When the etch step (*O)Si(CH3)3 + HF(g) + NH3(g) → *OH + NH3(g) + SiF(CH3)3(g) (HF breaking the last Si-O back bond, with NH3 as the proton's relay) on OH-terminated SiO$_{2}$(101) (α-cristobalite, single silanols, 4.9 OH nm⁻²) (simulation box with 1.63 nm² in-plane area) is calculated with r²SCAN+rVV10 (remark: other bonds change too; the saddle covers only a later part of the step; charges from the smooth valence density), the Bader charge on the reacting O in the TS is -1.58 e, the Bader charge on the reacting Si in the TS is 2.93 e, the Bader charge on the reacting F in the TS is -0.87 e and the Bader charge on the reacting N in the TS is -1.37 e.